Bi4 Cs4 K1 [C2/m] was studied in r²SCAN+rVV10, where its density equals 5.23 g/cc, its energy relative to competing phases equals 22 meV atom⁻¹, its cohesive energy (E_coh) equals 2.10 eV/atom and its total density of states (TDOS) at E_F equals 0.26 per eV per atom. Within r²SCAN+rVV10, Ge1 In1 [F-43m] is found to have a density of 5.43 g/cc, a cohesive energy (E_coh) of 3.07 eV/atom and a total density of states (TDOS) at E_F of 0.641 per eV per atom. Within r²SCAN, cadmium germanium phosphide chalcopyrite is found to have a density of 4.56 g/cc, an energy relative to competing phases of -18 meV atom⁻¹ and a cohesive energy (E_coh) of 3.10 eV/atom. In experiments on it, the density is 4.48 g/cm³ (chalcopyrite). Within r²SCAN, Pd1 Tl2 [I4/mcm] is found to have a density of 12.60 g/cc, an energy relative to competing phases of 5 meV atom⁻¹, a cohesive energy (E_coh) of 2.91 eV/atom and a total density of states (TDOS) at E_F of 0.41 per eV per atom. As1 In1 Se3 [Cmc21] was studied in r²SCAN+rVV10, where its density equals 5.74 g/cc, its energy relative to competing phases equals 4 meV atom⁻¹ and its cohesive energy (E_coh) equals 3.16 eV/atom. Sc2Mo3O12 [Pbcn] was studied in r²SCAN, where its density equals 3.06 g/cc, its energy relative to competing phases equals -67 meV atom⁻¹ and its cohesive energy (E_coh) equals 6.14 eV/atom. In3 Pd4 Zn1 [P4/mmm] was studied in r²SCAN, where its density equals 10.47 g/cc, its energy relative to competing phases equals 22 meV atom⁻¹, its cohesive energy (E_coh) equals 3.69 eV/atom and its total density of states (TDOS) at E_F equals 0.33 per eV per atom. Sm3Ir4Si4 [Immm] was studied in r²SCAN, where its density equals 10.82 g/cc, its energy relative to competing phases equals 3 meV atom⁻¹ and its total density of states (TDOS) at E_F equals 0.51 per eV per atom. Ag8 Al7 O16 Sc1 [P1] was studied in r²SCAN, where its density equals 5.38 g/cc, its energy relative to competing phases equals 108 meV atom⁻¹ and its cohesive energy (E_coh) equals 5.16 eV/atom. Within r²SCAN+D4, Bi7 Ge8 Te20 Zn1 [P3m1] is found to have a density of 6.92 g/cc, an energy relative to competing phases of 66 meV atom⁻¹ and a total density of states (TDOS) at E_F of 0.36 per eV per atom. Within r²SCAN, Ag2 Au5 [C2/c] is found to have a density of 16.29 g/cc, an energy relative to competing phases of 13 meV atom⁻¹, a cohesive energy (E_coh) of 3.31 eV/atom and a total density of states (TDOS) at E_F of 0.27 per eV per atom. Within r²SCAN, Nb2BeGe [Amm2] is found to have a density of 7.53 g/cc, an energy relative to competing phases of 23 meV atom⁻¹, a cohesive energy (E_coh) of 5.62 eV/atom and a total density of states (TDOS) at E_F of 0.23 per eV per atom. Bi1 Cu1 Mo2 O8 [C2/m] was studied in r²SCAN+rVV10, where its density equals 6.39 g/cc and its cohesive energy (E_coh) equals 5.24 eV/atom. Within r²SCAN, Ba1 K1 Mg2 Si2 [P4mm] is found to have a density of 2.77 g/cc, an energy relative to competing phases of 86 meV atom⁻¹, a cohesive energy (E_coh) of 2.86 eV/atom and a total density of states (TDOS) at E_F of 0.68 per eV per atom. Within r²SCAN, K3 S3 Sb1 Se1 [R3c] is found to have a density of 2.83 g/cc, an energy relative to competing phases of 0 meV atom⁻¹ and a cohesive energy (E_coh) of 3.12 eV/atom. Within r²SCAN, La7ScNb24O72 [P1] is found to have a density of 5.02 g/cc, an energy relative to competing phases of 34 meV atom⁻¹ and a cohesive energy (E_coh) of 6.86 eV/atom. Cd1 Re2 Ti3 [P4/mmm] was studied in r²SCAN, where its density equals 10.65 g/cc, its energy relative to competing phases equals 2 meV atom⁻¹ and its total density of states (TDOS) at E_F equals 0.71 per eV per atom. Within r²SCAN+rVV10, B2 Ca1 K1 Pt6 [P6/mmm] is found to have a density of 13.72 g/cc, an energy relative to competing phases of 41 meV atom⁻¹, a cohesive energy (E_coh) of 5.78 eV/atom and a total density of states (TDOS) at E_F of 0.25 per eV per atom. Within r²SCAN, Hf2ZrNi4Si4 [Immm] is found to have a density of 8.62 g/cc, an energy relative to competing phases of -16 meV atom⁻¹, a cohesive energy (E_coh) of 5.97 eV/atom and a total density of states (TDOS) at E_F of 0.17 per eV per atom. Ho2 In1 Ni1 [P4/mmm] was studied in r²SCAN, where its density equals 9.45 g/cc, its energy relative to competing phases equals 42 meV atom⁻¹ and its total density of states (TDOS) at E_F equals 0.50 per eV per atom. Within r²SCAN, Bi1 O4 Pt2 [P-1] is found to have a density of 11.96 g/cc, an energy relative to competing phases of 27 meV atom⁻¹, a cohesive energy (E_coh) of 4.41 eV/atom and a total density of states (TDOS) at E_F of 0.17 per eV per atom. stannite Cu2CdSnTe4 was studied in r²SCAN+rVV10, where its density equals 6.07 g/cc, its energy relative to competing phases equals 12 meV atom⁻¹ and its cohesive energy (E_coh) equals 3.13 eV/atom. In experiments on Cu2CdSnTe4 (I-42m), the density is 6.1318 g/cm³ (tetragonal, calculated from lattice parameters, X-ray diffraction). Bi3Te4 [P-3m1] was studied in optB86b-vdW, where its density equals 7.78 g/cc, its energy relative to competing phases equals -1 meV atom⁻¹ and its total density of states (TDOS) at E_F equals 0.01 per eV per atom. Within r²SCAN, Mg1 S5 Zn4 [I-4] is found to have a density of 3.67 g/cc, an energy relative to competing phases of 13 meV atom⁻¹ and a cohesive energy (E_coh) of 3.34 eV/atom.